First-principles data

Co6Fe5Si4 (P-4m2, tetragonal) was studied in DFT (r2SCAN), where its largest atomic moment equals 2.96 μB, its magnetisation equals 1.38 T, its size of the spin polarisation at Fermi level equals 88 % and its lead of parallel spins over the best other order equals 105 meV per magnetic atom.

MnNi2Sb2V (F-43m, cubic) was studied in DFT (r2SCAN), where its largest atomic moment equals 3.96 μB, its magnetisation equals 0.69 T and its size of the spin polarisation at Fermi level equals 89 %.

Co2GeO5 (C2/m, monoclinic) was studied in r2SCAN+U, where its largest atomic moment equals 2.73 μB, its magnetisation equals 0.00 T and its lead of parallel spins over the best other order equals -101 meV per magnetic atom.

Within DFT (r2SCAN), MoTi2 (I4/mmm, tetragonal) (remark: the magnetic order is undecided) is found to have a largest atomic moment of 0.36 μB, a magnetisation of 0.21 T, a size of the spin polarisation at Fermi level of 8 % and a lead of parallel spins over the best other order of 3 meV per magnetic atom.

AlAuMn2 (F-43m, cubic) was studied in DFT (r2SCAN), where its largest atomic moment equals 3.88 μB, its magnetisation equals 0.00 T, its size of the spin polarisation at Fermi level equals 3 % and its lead of parallel spins over the best other order equals -270 meV per magnetic atom.

Within DFT (r2SCAN), CoMn2Pt (P4/mmm, tetragonal) is found to have a largest atomic moment of 3.61 μB, a magnetisation of 1.97 T, a size of the spin polarisation at Fermi level of 39 % and a lead of parallel spins over the best other order of 94 meV per magnetic atom.

GeMn2Se5 (P-1, triclinic) was studied in r2SCAN+rVV10, where its largest atomic moment equals 3.81 μB, its magnetisation equals 0.00 T and its lead of parallel spins over the best other order equals -3 meV per magnetic atom.

Within DFT (r2SCAN), As3Cr2V (P6_3/mcm, hexagonal) is found to have a largest atomic moment of 2.76 μB, a magnetisation of 0.00 T, a size of the spin polarisation at Fermi level of 0.00 % and a lead of parallel spins over the best other order of -36 meV per magnetic atom.

Within DFT (r2SCAN), NiPd2 (Pnma) is found to have a largest atomic moment of 1.15 μB, a magnetisation of 0.46 T, a size of the spin polarisation at Fermi level of 63 % and a lead of parallel spins over the best other order of 35 meV per magnetic atom.

Within DFT (r2SCAN), CrMnNaTe3 (P-6c2, hexagonal) is found to have a largest atomic moment of 4.37 μB, a magnetisation of 0.00 T and a lead of parallel spins over the best other order of -11.8 meV per magnetic atom.

Within DFT (r2SCAN), B6CoScV (P2/m, monoclinic) is found to have a largest atomic moment of 0.77 μB, a magnetisation of 0.00 T, a size of the spin polarisation at Fermi level of 0.00 % and a lead of parallel spins over the best other order of -9 meV per magnetic atom.

Within r2SCAN+rVV10, TeV (P6_3/mmc, hexagonal) is found to have a largest atomic moment of 2.59 μB, a magnetisation of 0.00 T and a lead of parallel spins over the best other order of -130 meV per magnetic atom.